Calculated properties

## Al2TiBr8 [C2/c]
r2SCAN+U+rVV10 results
mean force-constant self-term for Al: 208 N/m
mean force-constant self-term for Ti: 104 N/m
mean force-constant self-term for Br: 85 N/m